Simulation summary

crystal, case, method, remark, result
"Al,F-codoped monoclinic Hf0.5Zr0.5O2 (P21/c) with Al on 3.12% of cation sites and F on 1.56% of anion sites", "fully relaxed, single Zr16Hf15AlO63F SQS", r²SCAN+rVV10, -, Born effective charge Z* of Al (average) 3.41 e; Born effective charge Z* of Hf (average) 5.15 e; Born effective charge Z* of Zr (average) 5.23 e; Born effective charge Z* of O (average) -2.59 e; Born effective charge Z* of F (average) -1.49 e
wurtzite Al0.75Sc0.25N doped with 12.5% Gd on the cation sites, "fully relaxed, single Al30Sc12Gd6N48 SQS", r²SCAN+rVV10, -, "mean Born effective charge of aluminum at right angles to the c axis 2.65 e; Z*_33(Al), mean, with axis 3 along c 2.77 e; mean Born effective charge of gadolinium at right angles to the c axis 3.15 e; Z*_33(Gd), mean, with axis 3 along c 3.43 e; mean Born effective charge of scandium at right angles to the c axis 3.04 e; Z*_33(Sc), mean, with axis 3 along c 3.32 e"
wurtzite AlN with Lu on 16.7% of the cation sites, "(0001) film at +2% biaxial strain, one quasi-random Al40Lu8N48 cell", r²SCAN+rVV10, -, "mean Born effective charge of aluminum at right angles to the c axis 2.59 e; Z*_33(Al), mean, with axis 3 along c 2.74 e; mean Born effective charge of lutetium at right angles to the c axis 2.82 e; Z*_33(Lu), mean, with axis 3 along c 3.26 e; mean Born effective charge of nitrogen at right angles to the c axis -2.63 e; Z*_33(N), mean, with axis 3 along c -2.83 e"
charge-compensated Al/Ge co-doped polar orthorhombic HfO2 (Pca2_1) with Al on 12.5% and Ge on 6.25% of cation sites and vacancies on 3.12% of O sites, "fully relaxed, single Hf26Al4Ge2O62 SQS", r²SCAN+rVV10, the polar phase is strongly distorted, Born effective charge Z* of Al (average) 3.40 e; Born effective charge Z* of Hf (average) 5.09 e; Born effective charge Z* of Ge (average) 3.92 e; Born effective charge Z* of O (average) -2.48 e
wurtzite polymorph of Al0.75Sc0.25N with As substituting for 2.08 of every 100 anions, "fully relaxed, single Al36Sc12N47As SQS", r²SCAN+rVV10, -, "mean Born effective charge of aluminum at right angles to the c axis 2.62 e; Z*_33(Al), mean, with axis 3 along c 2.71 e; mean Born effective charge of scandium at right angles to the c axis 2.98 e; Z*_33(Sc), mean, with axis 3 along c 3.39 e; mean Born effective charge of nitrogen at right angles to the c axis -2.74 e; Z*_33(N), mean, with axis 3 along c -2.88 e"
wurtzite AlN with Zr on 6.25% of the cation sites and compensating vacancies on 2.08% of the cation sites, "(0001) film at 0% biaxial strain, one quasi-random Al44Zr3N48 cell", r²SCAN+rVV10, -, "mean Born effective charge of aluminum at right angles to the c axis 2.57 e; Z*_33(Al), mean, with axis 3 along c 2.73 e; mean Born effective charge of zirconium at right angles to the c axis 3.72 e; Z*_33(Zr), mean, with axis 3 along c 4.24 e; mean Born effective charge of nitrogen at right angles to the c axis -2.59 e; Z*_33(N), mean, with axis 3 along c -2.77 e"
wurtzite AlN doped with 33.3% Lu on the cation sites, "(0001) film, equibiaxial strain +1%, one SQS realization, cell contents Al32Lu16N48", r²SCAN+rVV10, -, "mean Born effective charge of aluminum at right angles to the c axis 2.64 e; Z*_33(Al), mean, with axis 3 along c 2.76 e; mean Born effective charge of lutetium at right angles to the c axis 2.84 e; Z*_33(Lu), mean, with axis 3 along c 3.19 e; mean Born effective charge of nitrogen at right angles to the c axis -2.70 e; Z*_33(N), mean, with axis 3 along c -2.90 e"
wurtzite AlN doped with 50% Sc on the cation sites, "(0001) film, equibiaxial strain -1%, one SQS realization, cell contents Al24Sc24N48", r²SCAN+rVV10, -, "mean Born effective charge of aluminum at right angles to the c axis 2.69 e; Z*_33(Al), mean, with axis 3 along c 2.83 e; mean Born effective charge of scandium at right angles to the c axis 3.04 e; Z*_33(Sc), mean, with axis 3 along c 3.27 e; mean Born effective charge of nitrogen at right angles to the c axis -2.86 e; Z*_33(N), mean, with axis 3 along c -3.05 e"
wurtzite AlN with 12.5% Be and 12.5% Ge on the cation sublattice, "fully relaxed, single Al36Be6Ge6N48 SQS", r²SCAN+rVV10, -, "mean Born effective charge of aluminum at right angles to the c axis 2.55 e; Z*_33(Al), mean, with axis 3 along c 2.71 e; mean Born effective charge of germanium at right angles to the c axis 3.02 e; Z*_33(Ge), mean, with axis 3 along c 3.25 e; mean Born effective charge of beryllium at right angles to the c axis 1.79 e; Z*_33(Be), mean, with axis 3 along c 1.85 e"
"6.25 cat% Al-doped t-HfO2 (P42/nmc) with charge-compensating vacancies on 1.56% of the oxygen sites and dopants filling, one after another, neighboring cation layers normal to the polar-phase b axis", "supercell of Hf30Al2O63, σ_ij = 0 for all components", r²SCAN+rVV10, "the cell is held, and may deform if free", Born effective charge Z* of Al (average) 3.03 e; Born effective charge Z* of Hf (average) 5.20 e; Born effective charge Z* of O (average) -2.57 e
wurtzite Al0.75Sc0.25N doped with 16.7% Ga on the cation sites, "(0001) film, equibiaxial strain +2%, one SQS realization, cell contents Al28Sc12Ga8N48", r²SCAN+rVV10, -, "mean Born effective charge of aluminum at right angles to the c axis 2.62 e; Z*_33(Al), mean, with axis 3 along c 2.75 e; mean Born effective charge of gallium at right angles to the c axis 2.68 e; Z*_33(Ga), mean, with axis 3 along c 2.83 e; mean Born effective charge of scandium at right angles to the c axis 2.97 e; Z*_33(Sc), mean, with axis 3 along c 3.35 e"
polar o-ZrO2 co-doped on the cation sublattice with Al (12.5%) and Nb (12.5%), "fully relaxed, single Zr24Al4Nb4O64 SQS", r²SCAN+rVV10, -, Born effective charge Z* of Al (average) 3.41 e; Born effective charge Z* of Zr (average) 5.37 e; Born effective charge Z* of Nb (average) 6.16 e; Born effective charge Z* of O (average) -2.61 e
wurtzite Al0.75Sc0.25N in which Be replaces 8.33% of the cations and O replaces 8.33% of the anions, "fully relaxed, single Al32Sc12Be4N44O4 SQS", r²SCAN+rVV10, -, "mean Born effective charge of aluminum at right angles to the c axis 2.60 e; Z*_33(Al), mean, with axis 3 along c 2.73 e; mean Born effective charge of beryllium at right angles to the c axis 1.74 e; Z*_33(Be), mean, with axis 3 along c 1.92 e; mean Born effective charge of scandium at right angles to the c axis 2.98 e; Z*_33(Sc), mean, with axis 3 along c 3.29 e"
"wurtzite AlN doped with B (8.33% of all cation sites), with the dopants restricted to alternating c-planes", "supercell of Al44B4N48, σ_ij = 0 for all components", r²SCAN+rVV10, -, "mean Born effective charge of aluminum at right angles to the c axis 2.53 e; Z*_33(Al), mean, with axis 3 along c 2.70 e; mean Born effective charge of boron at right angles to the c axis 2.36 e; Z*_33(B), mean, with axis 3 along c 2.33 e; mean Born effective charge of nitrogen at right angles to the c axis -2.52 e; Z*_33(N), mean, with axis 3 along c -2.67 e"